First-principles data

* ZrVSnSe6 in Cm, sheet, 1 layer: DFT-LDA (remark: doubtful) spin polarisation near the Fermi level 50.88 %
* MgMnAu2(110) slab in Fm-3m, no. 225, 6.8 Å film: hybrid DFT (HSE06) (remark: doubtful) spin polarisation near the Fermi level -38.50 %
* RuPt12Pd3 in P4/mmm, no. 123, point defect Ni_Pt (site 4 of 5), 1 in 24: DFT (r2SCAN) spin polarisation near the Fermi level -0.99 %
* D019 Ti3Sn, point defect Mn_Sn, 16.7% Mn: HISS spin polarisation near the Fermi level -11.47 %, net spin magnetic moment per cell 7.111 μ_B, largest single-site spin moment (m_max) 4.402 μ_B